IrAl3 [No. 194], substrate-free layer, 1.07 nm thick, parallel to the (11-20) plane, thickness of 5 atomic planes | PBEsol on rescaled r²SCAN geometries (remark: this method missed its lab check on elements' work functions) | work function 4.63 eV
Re [No. 194], substrate-free layer, 0.72 nm thick, parallel to the (10-10) plane, atomic layers: 6, termination: Re (both surfaces), as-cut outer layer spacing: 0.80 Å | PBEsol on rescaled r²SCAN geometries (remark: this method missed its lab check on elements' work functions) | work function 4.78 eV
Ir(100) slab, initially bare, with F surface coverage of 13.6 atoms per square nanometre, surface unit cell of 1.18 nm² | r²SCAN+rVV10 (remark: this method missed its lab check on level shifts) | work function Φ 8.20 eV | work function change upon surface modification 2.47 eV
atomic-Cl-covered Al/Cu-terminated η2-CuAl(001) surface (axes b < c < a), 1.23 nm² surface supercell | rev-vdW-DF2 (remark: the surface itself rearranges; may be far too high, as forms that rebuild the surface were set aside) | WF at 10.6 per nm² 5.56 eV | layer-averaged Bader charge of the adsorbates at a surface density of 10.6 nm⁻² -0.76 e